Simulation summary

At the optB88-vdW level, MgGeNP (No. 156) shows a volume of 17 Å³/atom.
According to PBE+D3, an atomically thin sheet of α-tin(II) oxide (3 monolayers) has an ionization energy of 4.3 eV. In experiments on SnO (P4/nmm), the ionisation energy is 4.65 eV (film, p-type, measured in air, photoelectron spectroscopy in air).
According to DFT-PBEsol, GeTiO4 (No. 47) has a lattice constant a of 2.901 Å, a lattice constant b of 6.401 Å, a lattice constant c of 6.407 Å, a density of 5.150 g/cm³, a mean distance to the nearest neighbour of 1.911 Å and a mean distance from Ge to its 6 nearest neighbours of 1.915 Å.
At the PBE+D3(BJ) level, Nb5W3Se8S8 (No. 1) shows an energy of mixing from WSeS and NbSeS in the C2/m structure of 9.851 meV/atom.
At the DFT-PBE level, CdInAlO4 (R3m) shows a bulk modulus of 147 GPa.
According to PET-OMat-S (machine-learned potential), FeCoTi2 (No. 225) has a volume of 13 Å³/atom.
According to SevenNet-l3i5+D3(BJ) (machine-learned potential), an atomically thin sheet of ScTaS6 (No. 6) (thickness 1 layer) has a cleavage energy of 0.4 J/m2.
At the rSCAN level, the (010) surface plane of disodium sulfate-V (slab thickness = 7.3 Å) shows an ionization energy of 6.7 eV.
At the PBE0@PBE level, the (110) surface plane of chalcopyrite magnesium silicon nitride (No. 122) (slab thickness = 4.9 Å) shows an ionization energy of 6.3 eV.
According to rSCAN, an iron dopant on a nickel site in Ni2TlS2 (No. 139) (1 out of 10) has a density of states within about 0.4 eV of the Fermi level of 0.818 states/eV per atom, a spin polarisation near the Fermi level of 10.49 %, a net spin moment of the cell of 0.891 μB and a largest spin moment on one atom of 2.765 μB.
At the DFT-PBE level, the (10-10) surface plane of wurtzite indium monoantimonide (No. 186) (slab thickness = 4.0 Å) shows an electron affinity of 3.4 eV. In the lab, InSb (zincblende, F-43m) shows an electron affinity of 4.59 eV (298 K).
At the DFT-PBEsol level, the (110) surface plane of chalcopyrite cadmium germanium diarsenide (slab thickness = 4.2 Å) shows an ionization energy of 5.4 eV.